DFT results

According to r2SCAN meta-GGA, Sr2HfSe4 in Pbam (on the lattice of Sr2HfS4) has a lowest optical phonon at the zone centre (negative if imaginary) of 35.62 cm⁻¹.

According to r2SCAN meta-GGA, Fe₆BSi₂ in P-62m has a volume of 10.7 Å³ per atom.